We ran DFT (PBEsol) on Al₃Y₉S₂O (P3̄m1, trigonal) (remark: doubtful: the cell and its end members may not have kept one structure) and found that its energy of mixing from Y3AlO and Y3AlS in the Pm-3m structure is 6.790 meV/atom.
When V(P)× (next to 1 Al, 2 Ga and 1 In) in ordered In₀.₅Ga₀.₂₅Al₀.₂₅P (Pc, monoclinic) (calculated in a cell of 32 atoms) is calculated with mTASK (remark: doubtful), the calculated widest gap near the Fermi level is 0.637 eV. In the lab, undoped In0.5Ga0.25Al0.25P (alloy, F-43m) shows a band gap of 2.25 eV (disordered alloy, at direct-indirect crossover composition).
When Re substituting for S in beta-GaS (1 in 16) is calculated with r2SCAN meta-GGA, the net spin moment of the cell is 3 μB and the largest spin moment on one atom is 2.341 μB.
We ran r2SCAN meta-GGA on the (112̄0) facet of CsICl₆ (R3̄m, rhombohedral) (thickness t = 5.0 Å) and found that its surface energy is 0.05 J/m².
When Sc₄Mg₅ (I4/mmm, tetragonal) is calculated with MACE-MPA-0 (machine-learned potential), the volume is 23.8 Å³ per atom.
We ran r2SCAN meta-GGA on the (112̄0) facet of GaCuU (P6₃/mmc, hexagonal) (thickness t = 9.1 Å) and found that its magnetic moment is 1.06 μB per atom.
When Ir(Co) (site 3 of 3) in PdCo (P3m1, trigonal) (Ir doping level: 8.33%) is calculated with DFT (PBEsol), the density of states within about 0.4 eV of the Fermi level is 1.080 states/eV per atom, the spin polarisation near the Fermi level is -51.06 %, the net spin moment of the cell is 24.73 μB and the largest spin moment on one atom is 1.997 μB.
When WRh8 (I4/mmm) is calculated with PET-OMAD-S (machine-learned potential), the shear modulus (Hill average) is 169.8 GPa, the Young's modulus (Hill average) is 424.0 GPa, the elastic constant C11 is 526.5 GPa, the elastic constant C12 is 120.1 GPa, the elastic constant C13 is 198.3 GPa and the elastic constant C33 is 446.4 GPa.